Simulation summary

1. −1%-strained H$_{3}$CO–Si(O)(O)–Si–F dimer configuration: r2SCAN ΔSCF with a full core hole Si 2p CLS (right atom) 1.16 eV
2. F–Si(NH)–NH–Si–F dimers at +0.5% strain: r2SCAN ΔSCF with a full core hole Si 2p CLS (right atom) 1.68 eV
3. Si(O)–O–Si dimer capped with H (left) and SH (right) at a strain of +1%: Quantum ESPRESSO (PBE, equivalent core) Si 2p CLS (right atom) 1.47 eV
4. +1% strained Cl-Si-CH$_{2}$-Si-Br dimer structure: r2SCAN ΔSCF with a full core hole Si 2p CLS (right atom) 0.81 eV